crystal	space group	system	method	result
AlCu	P-6m2	-	GGA-PBE	basal-plane ρλ 12.40 10⁻¹⁶ Ω m²; ρ0 × λ (∥ c) 11.96 10⁻¹⁶ Ω m²
palladium (Pd)	Fm-3m	+2.4% axial strain in the [001] direction	GGA-PBEsol	basal-plane ρλ 4.000 10⁻¹⁶ Ω m²; ρ0 × λ (∥ c) 4.024 10⁻¹⁶ Ω m²; strain energy 2.846 meV per atom; axial stress under uniaxial loading (tensile positive) 2.509 GPa